Simulation summary

Formula  Symmetry  Functional  Result
CsRe6S8Br3  P21/c  DFT-r2SCAN  formation energy relative to the convex hull 2 meV per atom; atomization energy per atom 4.93 eV/atom; calculated density 6.27 g cm⁻³; formation energy with SOC -0.815 eV/atom
α-ZrNI  -  r2SCAN with spin–orbit coupling  energy separation of the spin-split valence bands 0.00 meV; α (VB spin splitting) 0.00 eV Å; spin splitting of the conduction band 0.00 meV; spin-splitting coefficient α for conduction electrons 0.00 eV Å